First-principles data

DFT (PBEsol) gives randomly distributed Ti_Al substitutional defects in cubic aluminum (space group Fm$\bar{3}$m, #225) (defect-to-lattice-site ratio 2.9:100) a crystal density of 2.83 g/cm3 and a volume dilatation referred to a perfect lattice of as many sites (uncertain by no less than 0.5 percentage points) of -0.3 %.